Computed values

Calculations on the (112̄0) face of Ta₂NbCN₂ (P3m1, no. 156) (8.9 Å thick film) with HSE06 hybrid DFT yield an electronic density of states near the Fermi level (within about 0.2 eV) of 0.303 states/eV per atom. Calculations on Sc₆PtSe₅ (C2/m, no. 12) with EV93 yield an electronic density of states near the Fermi level (within about 0.4 eV) of 0.466 states/eV per atom. Calculations on KPtO₆I (P312, no. 149) with MS-PBEl (remark: doubtful) yield an electron effective mass m* of 2.42 m₀. With DFT (PBEsol), we obtain for Te-site Bi (6-fold site) in a sheet of ordered As₂S₁.₅Te₁.₅ (substitution level 1/6) (remark: doubtful) a net spin magnetic moment per cell of 0.333 μ_B and a highest spin moment of any atom of 0.069 μ_B.